DFT results

first transition state in the aqueous oxidation of the Si-H bond of Si(SiH3)(SnH3)(OH)-H (a cluster model of SiGeSn) by HO2⁻, 3 further explicit waters, etchant at 1 mol/L, multistep oxidation; at this point: Si-O forms
functional: ωB97M-V/SMD//B3LYP-D4
Si-H Wiberg bond order (bond to the leaving group): 0.85
intrinsic atomic orbital charge on the central Si: 0.65 e
intrinsic atomic orbital charge on the leaving H: -0.21 e
Si-O Wiberg bond order (forming bond): 0.16

intermediate in the aqueous oxidation of the Si-H bond of Si(GeH3)3-H (a cluster model of SiGe) by H2O2, 3 further explicit waters, etchant at 1 mol/L, multistep oxidation; at this point: adduct
functional: ωB97M-V/SMD//B3LYP-D4
Si-H Wiberg bond order (bond to the leaving group): 0.90
intrinsic atomic orbital charge on the central Si: 0.41 e
intrinsic atomic orbital charge on the leaving H: -0.15 e
Si-O Wiberg bond order (new bond): 0.33

the first transition state in the aqueous oxidation of the Si-H bond of SiH2(SiH3)-H (a cluster model of silicon) by HO2⁻, 3 further explicit waters, etchant at 1 mol/L, multistep oxidation; at this point: Si-O forms
functional: ωB97M-V/SMD//B3LYP-D4
Si-H Wiberg bond order (bond to the leaving group): 0.93
intrinsic atomic orbital charge on the central Si: 0.46 e
intrinsic atomic orbital charge on the leaving H: -0.16 e
Si-O Wiberg bond order (forming bond): 0.18

second transition state in the aqueous oxidation of the Si-H bond of Si(GeH3)(OH)2-H (a cluster model of SiGe) by HO2⁻, 3 further explicit waters, etchant at 1 mol/L, multistep oxidation; at this point: H-O forms, Si-H breaks and O-O breaks
functional: ωB97M-V/SMD//B3LYP-D4
Si-H Wiberg bond order (bond to the leaving group): 0.58
intrinsic atomic orbital charge on the central Si: 1.40 e
intrinsic atomic orbital charge on the leaving H: -0.17 e

first transition state in the aqueous cleavage of the Si-H bond of Si-H at a corner of a ten-atom cage cut from silicon and capped with H, as on a (111) face (a cluster model of silicon) by F⁻, 3 further explicit waters, etchant at 1 mol/L, associative path; at this point: Si-F forms
functional: ωB97M-V/SMD//B3LYP-D4
Si-H Wiberg bond order (bond to the leaving group): 0.92
intrinsic atomic orbital charge on the central Si: 0.28 e
intrinsic atomic orbital charge on the leaving H: -0.12 e
Si-F Wiberg bond order (forming bond): 0.18

first intermediate in the aqueous cleavage of the Si-H bond of Si(GeH3)(OH)2-H (a cluster model of SiGe) by F⁻, 3 further explicit waters, etchant at 1 mol/L, associative path; at this point: adduct
functional: ωB97M-V/SMD//B3LYP-D4
Si-H Wiberg bond order (bond to the leaving group): 0.82
intrinsic atomic orbital charge on the central Si: 1.38 e
intrinsic atomic orbital charge on the leaving H: -0.23 e
Si-F Wiberg bond order (new bond): 0.42

Si(SiH₃)(CH₃)(OH)-H dissolved in H2O, reactant, before attack at the bond written as a dash
functional: ωB97M-V/SMD//B3LYP-D4
Si-H Wiberg bond order (bond to the leaving group): 0.89
intrinsic atomic orbital charge on the central Si: 1.09 e
intrinsic atomic orbital charge on the leaving H: -0.19 e
HOMO energy: -9.575 eV
LUMO energy (may be a diffuse state): 0.987 eV

first transition state in the aqueous cleavage of the Si-H bond of Si(SiH3)(PH2)(OH)-H (a cluster model of silicon with phosphorus) by F⁻, 3 further explicit waters, etchant at 1 mol/L, associative path; at this point: Si-F forms
functional: ωB97M-V/SMD//B3LYP-D4
Si-H Wiberg bond order (bond to the leaving group): 0.87
intrinsic atomic orbital charge on the central Si: 0.92 e
intrinsic atomic orbital charge on the leaving H: -0.19 e
Si-F Wiberg bond order (forming bond): 0.17